## Mg2AlBiO6 (space group R3)
BEEF-vdW results
calculated largest spacing between adjacent energy levels near the Fermi level: 3.619 eV
calculated E_LUMO − E_HOMO: 1.387 eV